First-principles data

At the DFT (r2SCAN) level, an In atom (with a share of the trapped electrons; neighbours O at 2.24, 2.25, 2.30 and 2.33 Å; nearest metal In at 3.01 Å; 1.65 Å from the defect) at an O vacancy (charge 0; the missing O was bonded to 3 In and 1 Ga; nearest metals In at 1.7 Å, In at 2.0 Å, Ga at 2.4 Å, In at 2.7 Å and In at 3.6 Å) in amorphous In-Ga-O with In:Ga = 3:1 (remark: not checked against measurements; a learned potential made the glass; with the core hole its sign may differ) shows an initial-state contribution to the In 1s binding energy shift from the average over In atoms in the defect-free film of 0.56 eV and an initial-state In 1s core-level shift (CLS) from the same atom's binding energy in the pristine structure of 0.29 eV.
According to DFT (r2SCAN), an In atom (bonded to 5 O; to 6 O without the defect; 3.95 Å from the defect) at an O vacancy holding one H (charge +1; as H on metal; the missing O was bonded to 4 In; nearest metals In at 2.2 Å, In at 2.2 Å, In at 2.5 Å, In at 2.6 Å and Ga at 3.6 Å) in amorphous In-Ga-O with In:Ga = 2:1 (remark: not checked against measurements; a learned potential made the glass; without the cell's charged background, about 0.2 eV higher per unit of positive charge; with the core hole its sign may differ) has an initial-state contribution to the In 1s binding energy shift from the average over In atoms in the defect-free film of 0.00 eV and an initial-state In 1s core-level shift (CLS) from the same atom's binding energy in the pristine structure of 0.06 eV.
At the DFT (r2SCAN) level, an In atom (bonded to 5 O; 3.85 Å from the defect) at an O vacancy with one H 2.8 Å away (charge -1; as H on metal; the missing O was bonded to 3 In; the metals nearest to the vacant site are In at 1.5 Å, In at 1.9 Å, In at 2.3 Å, In at 2.8 Å and In at 3.4 Å) in amorphous In-Zn-O with In:Zn = 5:1 (remark: not checked against measurements; a learned potential made the glass; metals trap two of the electrons, and in HSE06 such forms are almost never as stable as charge +1; without the cell's charged background, about 0.2 eV higher per unit of positive charge; with the core hole its sign may differ) shows an initial-state contribution to the In 1s binding energy shift from the average over In atoms in the defect-free film of 0.26 eV and an initial-state In 1s core-level shift (CLS) from the same atom's binding energy in the pristine structure of 0.15 eV.
According to DFT (r2SCAN), an In atom (bonded to 5 O; to 6 O without the defect; 2.34 Å from the defect) at an O vacancy (charge +2; the missing O was bonded to 4 In; nearest metals In at 2.0 Å, In at 2.3 Å, In at 2.3 Å, In at 2.4 Å and Ga at 3.8 Å) in In-Ga-Zn oxide (amorphous, 2:3:1 metal atomic ratio) (remark: not checked against measurements; a learned potential made the glass; includes a lasting rearrangement of the glass; without the cell's charged background, about 0.2 eV higher per unit of positive charge; with the core hole its sign may differ) has an initial-state contribution to the In 1s binding energy shift from the average over In atoms in the defect-free film of 0.20 eV and an initial-state In 1s core-level shift (CLS) from the same atom's binding energy in the pristine structure of 0.20 eV.